First-principles data

crystal	symmetry	case	theory	remark	result
CuCaO₂	Cmmm	neutral vacant calcium site, 32-atom cell	r2SCAN meta-GGA	-	avg. 1NN radial relaxation around the defect (+ outward, − inward) 0.124 Å; maximum displacement of a host atom from its unrelaxed position 0.277 Å
BaCa2ZnSe4	Cmcm	neutral Se vacancy (next to 4 Ca), 32-atom cell	EV93	doubtful: the moment doesn't fit the electron count, so bands are partly filled on this k-mesh	total spin moment per cell 0.917 μ_B; largest local magnetic moment (spin contribution) 0.023 μ_B
ZnSnSb2	I-42d	Pb substituting for Zn, 1 in 10	r²SCAN+rVV10	doubtful: it includes the strain energy of another functional's geometry	ΔE_sub 1.30 eV
Sn₄Ag(101) slab	P4/nbm	6.6 Å film	r2SCAN meta-GGA	doubtful	mean density of states in a window of roughly ±0.2 eV centred on E_F 0.306 states/eV per atom
HgCd₂Te₃	Cm	neutral vacant tellurium site (site 1 of 6), 36-atom cell	r²SCAN+SOC	-	calculated largest E_g near the Fermi energy 0.751 eV; calculated E_LUMO − E_HOMO 0.751 eV
Ni₈Ti(100) slab	I4/mmm	14.9 Å film	r2SCAN meta-GGA	-	E_surf 2.63 J/m^2
ordered AlAs₀.₅Sb₀.₅	Cm	neutral vacant aluminum site (next to 2 Al, 4 As and 2 Sb), 32-atom cell	HSE12s	-	mean density of states in a window of roughly ±0.4 eV centred on E_F 0.305 states/eV per atom
Y₃PSb₂(100) slab	I4/mmm	8.4 Å film	HSE06 hybrid DFT	-	mean density of states in a window of roughly ±0.2 eV centred on E_F 0.132 states/eV per atom